Computed values

Crystal & Symmetry & Case & Functional & Remark & Result \\
\hline
amorphous multicomponent oxide with In, Ga and Zn cations in a mole ratio of 3:1:2 & - & In atom (bonded to 6 O; 3.86 Å from the defect) at an O vacancy holding one H (charge +1; as H on metal; the missing O was bonded to 1 In and 2 Zn; nearest metals Zn at 1.9 Å, Zn at 2.0 Å, In at 2.1 Å, In at 3.3 Å and Ga at 3.4 Å) & LAK on r2SCAN geometries & such values missed their lab check, which had only other elements; a learned potential made the glass & ¹¹⁵In quadrupolar coupling constant C_Q -218 MHz \\
In-Ga-O in the amorphous phase (In:Ga at. ratio 3:1) & - & O atom (of those within 4 Å) whose 1s level changes most at an O vacancy holding one H (charge +1) & LAK ΔSCF on r2SCAN geometries & not checked against measurements; a learned potential made the glass; without the cell's charged background, about 0.2 eV higher per unit of positive charge; some sites aren't minima in HSE06; some sites include a lasting rearrangement of the glass & avg. ΔBE(O 1s) (24 sites, vs. mean O BE of the defect-free film) 0.20 eV; ΔBE(O 1s) relative to the O mean in the defect-free film (min of 24 sites) -0.57 eV; Eb(O 1s, highest of 24 sites) − Eb(O 1s, defect-free film mean) 0.87 eV; average O 1s BE shift for the 4 sites with 2 In and 1 Ga nearest neighbors (vs. the O mean in the defect-free film) 0.09 eV; O 1s ⟨ΔEb⟩ over the 4 sites with bonds to 3 In (zero at the mean O binding energy of the film without defects) -0.02 eV; average O 1s BE shift for the 5 sites with 3 In and 1 Ga nearest neighbors (vs. the O mean in the defect-free film) 0.35 eV \\
amorphous multicomponent oxide with In, Ga and Zn cations in a mole ratio of 2:1:3 & - & nearest metal to an H on metal at an O vacancy holding one H (charge +1) & HSE06 ΔSCF on r2SCAN geometries & not checked against measurements; a learned potential made the glass; without the cell's charged background, about 0.2 eV higher per unit of positive charge; some sites include a lasting rearrangement of the glass & lowest Zn 2p chemical shift from the mean zinc binding energy in the defect-free film (10 sites where the atom is zinc) -0.21 eV; Zn 2p core-level binding energy shift relative to the Zn average in the defect-free film (maximum over 10 sites where the atom is Zn) 0.61 eV \\
amorphous multicomponent oxide with In, Ga and Zn cations in a mole ratio of 3:2:1 & - & In atom (bonded to 6 O; 3.96 Å from the defect) at interstitial H (charge -1; as a hydroxyl; nearest metals Ga at 2.3 Å, In at 2.3 Å, In at 2.6 Å, In at 2.9 Å and Ga at 2.9 Å) & HSE06 on r2SCAN geometries & such values missed their lab check, which had only other elements; a learned potential made the glass; it may ionize in a larger cell; metals trap two of the electrons, and in HSE06 such forms are almost never as stable as charge +1 & ¹¹⁵In quadrupolar coupling constant C_Q 225 MHz \\
SiH4/PF3-covered tetragonal MoSi2(112) (Si-terminated, 4.0 PF3/nm²) & - & slab area 1.24 × 10⁻¹⁴ cm² per cell & rev-vdW-DF2 & the surface itself rearranges; the layer rearranges into a lower form than its reference; an adsorbed state may be short-lived; the layer has a lower arrangement that the search missed; the search may have missed a lower arrangement of the layer & longest Si-H bond length in the adsorbate 1.53 Å \\
HfO4Zr & Pc & cobalt-on-hafnium substitution, polar orthorhombic phase, Hf and Zr in alternate (001) planes, charge -2, spin 3/2, about C1 symmetry, nucleus: O with 2 Zr at 1.98 to 2.08 Å and 1 Co at 2.13 Å, 2.13 Å from the atom with the most spin, mean of 2 alike & DD-PBE0 on HSE06 geometries & - & isotropic hyperfine interaction with the oxygen-17 nucleus -10.8 MHz; ¹⁷O anisotropic hfi parameter (A∥ − a)/2 -2.35 MHz; CQ(¹⁷O) 1.35 MHz; atomic spin population (Voronoi partitioning) 0.035 electrons \\
Zn substituting for Rh at the Σ5 (310)[001] symmetric tilt grain boundary in CsCl-type RhAl & - & one solute atom per 0.84 nm² & r2SCAN & not checked against measurements & change in ideal work of separation per segregant atom, Rice-Wang thermodynamic model, segregant at its most favourable site on either fracture surface (negative if embrittling) -1.60 eV; ΔW_sep (solute at its lowest-energy fracture-surface site) -0.30 J/m^2; solute segregation energy to the free surface of RhAl, substitutional bulk reference, most favourable site on either fracture surface (negative favours segregation) -3.23 eV \\
amorphous multicomponent oxide with In, Ga and Zn cations in a mole ratio of 5:1:6 & - & Zn atom (bonded to 4 O; 3.31 Å from the defect) at an O vacancy holding two H (charge 0; as two H on metals; the missing O was bonded to 4 Zn; nearest metals Zn at 1.9 Å, Zn at 1.9 Å, Zn at 1.9 Å, Zn at 2.2 Å and Ga at 3.5 Å) & HSE06 on r2SCAN geometries & such values missed their lab check; a learned potential made the glass & ⁶⁷Zn C_Q 20.8 MHz \\